r2SCAN on HSE06 geometries predicts that an oxygen vacancy defect (Vac_O) in bixbyite indium sesquioxide (#206) (charge +1, spin 1/2, about C1 symmetry, nucleus: In with 5 O at 2.10 to 2.18 Å, 4.12 Å from the atom with the most spin) (remark: probably depends on the cell's size) has a ¹¹⁵In nuclear quadrupole coupling constant of 298 MHz and an integrated spin magnetization in the atom's Voronoi volume of 0.056 electrons. HSE06 gives hydrogen at an interstitial site (H_i) in calcium difluoride (#225) (in the lowest-lying minimum on its diffusion path) (remark: a rival form or path lies close; not checked against measurements) a charge-state -1 relaxation volume, Fermi level pinned to the valence band edge of 8.6 Å³ and a relaxation volume ΔV_rel of the -1 charge state, Fermi energy at the conduction band edge of -3.6 Å³. rev-vdW-DF2 gives an ordered monolayer of the thiol C12H26S (R-SH → RS* + ½ H2, R = dodecyl) on pristine Mo(110) (grafting density 3.58 molecules/nm², 1 per simulation cell) (remark: this kind of calculation missed its lab check; such tilts were far too large) a chain tilt θ_t away from the perpendicular to the surface of 49 degrees. HSE06 (partly with r2SCAN force constants) + T-matrix and Boltzmann transport predicts that a titanium-for-silicon substitution (Ti_Si) in 4H-carborundum (4H, Si k site, neutral defect, directionally averaged) (remark: the same calculation in r2SCAN missed its lab check; from a small supercell, whose images affect the defect strongly) has a defect density required to reduce the lattice thermal conductivity by 10% at 300 K of 6.3e+18 per cm³ and a defect density required to reduce the lattice thermal conductivity by 50% at 300 K of 1.3e+20 per cm³. B2GP-PLYP-D3(BJ)//ωB97X-D3(BJ) predicts that the gas-phase dissociation CuEt → Cu + C2H5 (remark: not checked against measurements) has a D_0 of 2.19 eV. harmonic transition-state theory on optB88-vdW//rev-vdW-DF2 gives *CH2CCH2 → *CH2CCH + *H on the Al/Rh-terminated RhAl(110) facet (remark: the same calculation in rev-vdW-DF2 missed its lab check on barriers) a log10(k_f/s⁻¹) at 200 °C of 4.8, a log10(k_f/s⁻¹) at 300 °C of 6.4, a log10(k_f/s⁻¹) at 400 °C of 7.4, a common logarithm of the rate constant of the back reaction in s⁻¹ per site, at 300 °C and unit coverages of 3.9 and a reactive sticking coefficient at 300 °C (log10) of 0.0. r2SCAN+rVV10 predicts that the reaction O-H* + Ru(acac)2(CO)2 → O-Ru(acac)(CO)2* + Hacac (Ru(acac)2(CO)2 = bis(acetylacetonato)dicarbonylruthenium) on methylated amorphous SiO2 (a model of SiOCH), with 2.8 Si-CH3 and 1.4 OH per nm² (1.45 nm² cell) (remark: one patch of a glass that a learned potential made; the slab may have a lower form) has a length of the new Ru-O bond in the product of 1.99 Å. rev-vdW-DF2 predicts that the elementary step Al(N(CH3)2)Br* → N(CH3)2* + AlBr* on Al3Ti(110) (Al termination) (remark: this method puts whole depositions too far uphill) has a ΔE_rxn (species adsorbed separately) of 0.45 eV. r2SCAN predicts that a ruthenium-for-zirconium substitution (Ru_Zr) in monoclinic zirconium oxide (total magnetic moment 1 μB for q = -3 and 0 μB for q = -4, metastable configuration at q = -4) (remark: one charge is never the lowest (negative U); it has rearranged away from the named sites; the host also self-traps holes; such values missed their lab check) has an emission FWHM at 0 K for hole capture in charge state -4 of 0.43 eV. optB88-vdW//rev-vdW-DF2 predicts that CHCHCCH* on Cu(111) (remark: the same calculation in rev-vdW-DF2 missed its lab check) has a formation energy (reference species: CH4(g), H2(g)) of 6.31 eV. transition-state theory on optB88-vdW//r2SCAN+rVV10 predicts that the reaction MeSO3H → CH3O3S* + H* (by C-H scission; MeSO3H = methanesulfonic acid) on bare W(110) (1.13 nm² cell, gas at 10 Pa) (remark: r2SCAN+rVV10 missed its lab check on sticking probabilities; a lower path may exist; a lower, reacted state exists; assumes that the H is carried off; with estimated vibrations) has a log10 of the net rate per site in s⁻¹ at 150 °C, ignoring competing reactions of 3.7, a log10 of the net rate per site in s⁻¹ at 250 °C, ignoring competing reactions of 3.0, a log10 of the net rate per site in s⁻¹ at 350 °C, ignoring competing reactions of 2.4 and a log10 of the net rate per site in s⁻¹ at 450 °C, ignoring competing reactions of 2.0. transition-state theory on HSE06-D3(BJ)//r2SCAN+rVV10 predicts that the reaction Si2H6(g) + H* → SiH3* + SiH4(g) (exchange with a surface group; the molecule's Si atom gives one of its own H atoms to the leaving group, and takes the surface's) at a surface Si atom on H-covered Si(001)-2×1, strained by +3.0% in its plane (2.51 nm² cell) (remark: not checked against measurements) has a log10 r (r in s⁻¹ per free site), from the gas phase at 1 Torr and 400 °C of -7.5, a log10 r (r in s⁻¹ per free site), from the gas phase at 1 Torr and 600 °C of -5.1, a log10 r (r in s⁻¹ per free site), from the gas phase at 1 Torr and 800 °C of -3.5, a log10 r (r in s⁻¹ per free site), from the gas phase at 1 Torr and 1000 °C of -2.4, a lg(k/s⁻¹), adsorbed state → TS, at 400 °C of -0.8 and a lg(k/s⁻¹), adsorbed state → TS, at 600 °C of 2.3. HSE06//r2SCAN+rVV10 predicts that fluorinated anatase TiO2(001), with 4.7 terminal F per nm² (remark: the real surface's reconstruction is left out; a thin slab's edges, which may be those of its other face) has a valence band edge position vs. vacuum of -9.74 eV and a vacuum-aligned conduction band minimum of -5.73 eV. PBEsol ΔSCF on r2SCAN+rVV10 geometries predicts that a surface O atom (bonded to 2 H and Zn; donating an H bond to O, donating an H bond to S; 0.6 Å above the adsorbate-free surface's top heavy atom) beside reacted H2S (split into SH (on Zn) and H (on O)) on hydroxylated wurtzite ZnO(0001), with 5.6 bridging OH per nm² (coverage 0.92 per nm²) (remark: its lab check passed, but had no case like this; the slab has an unscreened polarization field; the slab's own field lowers the top's lines by roughly 0.2 eV against the substrate's; other products may be lower) has an O 1s binding energy (referenced to the vacuum level of the adsorbate-free surface, calibrated to one measured line) of 535.90 eV and an O 1s binding energy shift relative to the substrate peak of 2.37 eV. r2SCAN+rVV10 predicts that wurtzite-type AlN with scandium on 16.7% of the cation sites, filling adjoining basal planes sequentially (no external stress, supercell composition Al40Sc8N48, one polar domain) has a piezoelectric coefficient d33 of 7.1 pm/V, a piezoelectric coefficient d31 of -2.9 pm/V, a piezoelectric coefficient d15 of -3.9 pm/V and a thin-film piezoelectric coefficient d33,f along c, substrate-clamped of 4.88 pm/V. r2SCAN ΔSCF on r2SCAN+rVV10 geometries gives an O atom (bonded to H and O; donating an H bond to N) of intact adsorbed H2O2 on bare, unpassivated (10-10) AlN (adsorbate coverage of 1.08 per nm²) (remark: not checked against measurements; at best metastable, as a reacted form is lower; less sure, as electrons probably drifted into a level that the hole pulls down) an O 1s binding energy shift relative to the O atom bonded to H and O in gas-phase H2O2 of -3.58 eV and a final-state (screening) part of the O 1s shift (relative to O bonded to H and O in gaseous H2O2) of -3.38 eV.